Calculated properties

interstitial H defect in the near-interface region of an amorphous HfO2/monolayer WSe2 stack, 6.7 Å from interface 2 in a-HfO2, bonded to 1 O for q = +1 and to 2 Hf for q = -1 by HISS (remark: one site in one model; the same calculation in HSE06 missed its lab check) → (+1/-1) charge transition level above the VBM of monolayer WSe2 1.53 eV